Simulation summary

When a surface Mo atom (bonded to 10 Mo, and to 2 C and O of the adsorbate; 0.1 Å above the adsorbate-free surface's top heavy atom) beside intact adsorbed 2,2,6,6-tetramethyl-3,5-heptanedione (enol) on adsorbate-free Mo(110) (adsorbate coverage of 0.65 per nm²) is calculated with PBEsol ΔSCF on r2SCAN+rVV10 geometries (remark: its lab check passed, but had no case like this), the Mo 3d5/2 binding energy (referenced to the Fermi level, calibrated to one measured line) is 227.75 eV and the XPS chemical shift of Mo 3d5/2 from the substrate component is -0.15 eV.